Crystal  System  Functional  Result
the first transition state in the aqueous oxidation of the Si-C bond of Si(OH)2F-CH2SiH3 (a cluster model of SiC or SiCO) by H2SO5  3 further explicit waters, etchant at 1 mol/L, its parts already together, multistep oxidation; at this point: Si-O forms and H transfer  B3LYP-D4/C-PCM  internuclear distance of the scissile Si–C bond to the leaving group 1.857 angstrom; magnitude of the imaginary vibrational frequency 415 cm⁻¹; forming Si–O bond distance 2.026 angstrom; entering group–reaction centre–leaving group angle 85 deg
first transition state in the aqueous cleavage of the Si-C bond of Si(OH)F2-CH3 (a cluster model of a low-k organosilicate) by water (helped by NH3)  3 further explicit waters, etchant at 1 mol/L, associative path; at this point: Si-O forms and H transfer  B3LYP-D4/C-PCM  internuclear distance of the scissile Si–C bond to the leaving group 1.859 angstrom; magnitude of the imaginary vibrational frequency 192 cm⁻¹; forming Si–O bond distance 2.073 angstrom; entering group–reaction centre–leaving group angle 87 deg
transition state of the gas-phase ligand exchange Si(CH3)3(N(CH3)2) + SiCl(CH3)3 → SiCl(CH3)2(N(CH3)2) + Si(CH3)4  singlet channel, step 1 out of 2  ωB97X-D3(BJ)  distance between the Si and C atoms whose bond is broken in the reaction 1.93 angstrom; MBO of the Si–C bond that breaks in the reaction 0.94; distance between the Si and Cl atoms whose bond is broken in the reaction 2.64 angstrom; MBO of the Si–Cl bond that breaks in the reaction 0.46; r_Si–Cl (bond formed during the reaction) 3.78 angstrom; Mayer bond order (MBO) of the Si–Cl bond created during the reaction 0.05
reaction of SiHF2CH3 with HF to form SiHF3 and CH4 in the gas phase  -  ωB97X-D3(BJ)  first reactant's reacting Si–C bond length 1.84 angstrom; Mayer bond order in reactant 1 of the Si–C bond involved in the reaction 1.14; Si Hirshfeld charge (first reactant) 0.52 e; H–F bond length (reacting bond, second reactant) 0.93 angstrom; Mayer bond index for the H-F bond that reacts in the second reactant 0.97
intermediate in the aqueous cleavage of the Si-C bond of Si(OH)2F-CH2SiH3 (a cluster model of SiC or SiCO) by OH⁻ with N(CH3)4⁺  3 further explicit waters, etchant at 1 mol/L, its parts already together, associative path; at this point: adduct  B3LYP-D4/C-PCM  internuclear distance of the scissile Si–C bond to the leaving group 1.886 angstrom
transition state of the gas-phase ligand exchange SiH(CH3)2(N(CH3)2) + AlH3 → SiH2(CH3)(N(CH3)2) + AlH2(CH3)  singlet PES  ωB97X-D3(BJ)  distance between the Si and C atoms of the bond being broken 2.30 angstrom; Si-C Mayer bond order (breaking bond) 0.49; distance between the Al and H atoms of the bond being broken 1.65 angstrom; Al-H Mayer bond order (breaking bond) 0.48; forming Si–H bond length 1.70 angstrom; Mayer's bond order for the nascent silicon-hydrogen bond 0.37
second transition state in the aqueous oxidation of the Si-C bond of Si(OH)2F-CH3 (a cluster model of a low-k organosilicate) by peracetic acid  3 further explicit waters, etchant at 1 mol/L, multistep oxidation; at this point: C-O forms, Si-C breaks and O-O breaks  B3LYP-D4/C-PCM  internuclear distance of the scissile Si–C bond to the leaving group 2.004 angstrom; magnitude of the imaginary vibrational frequency 541 cm⁻¹
transition state of the gas-phase reaction MoH2Cp2 + Si(OCH3)(OSiH3)3 → MoH2(CH3O)Cp + Si(OSiH3)3(cyclo[CHCHCHCHCH])  singlet path; second reactant: a molecular model of a methoxy group; surface modeled: silica  ωB97X-D3(BJ)  forming Si–C bond length 2.23 angstrom; Mayer's bond order for the nascent silicon-carbon bond 0.48
the first transition state in the aqueous cleavage of the Si-C bond of SiF3-C2H5 (a cluster model of a low-k film, as made or after a plasma) by water  3 further explicit waters, in pure water, associative path; at this point: Si-O forms  B3LYP-D4/C-PCM  internuclear distance of the scissile Si–C bond to the leaving group 1.832 angstrom; magnitude of the imaginary vibrational frequency 51 cm⁻¹; forming Si–O bond distance 2.779 angstrom; entering group–reaction centre–leaving group angle 83 deg
second transition state in the aqueous cleavage of the Si-C bond of SiH-CH2 at a corner of the cage Si4(CH2)6, whose other corners bear H (a cluster model of SiC) by F⁻  3 further explicit waters, etchant at 1 mol/L, associative path; at this point: Si-C breaks and 2 H transfers  B3LYP-D4/C-PCM  internuclear distance of the scissile Si–C bond to the leaving group 2.946 angstrom; magnitude of the imaginary vibrational frequency 284 cm⁻¹
the second transition state in the aqueous cleavage of the Si-C bond of SiF3-CH2SiH3 (a cluster model of SiC or SiCO) by H3PO4  3 further explicit waters, etchant at 1 mol/L, associative path; at this point: Si-C breaks and H transfer  B3LYP-D4/C-PCM  internuclear distance of the scissile Si–C bond to the leaving group 2.038 angstrom; magnitude of the imaginary vibrational frequency 1223 cm⁻¹
first transition state in the aqueous cleavage of the Si-C bond of Si(OH)2F-CH3 (a cluster model of a low-k organosilicate) by F⁻ with NH4⁺  3 further explicit waters, etchant at 1 mol/L, its parts already together, associative path; at this point: Si-F forms  B3LYP-D4/C-PCM  internuclear distance of the scissile Si–C bond to the leaving group 1.858 angstrom; magnitude of the imaginary vibrational frequency 146 cm⁻¹; forming Si–F bond distance 2.266 angstrom; entering group–reaction centre–leaving group angle 84 deg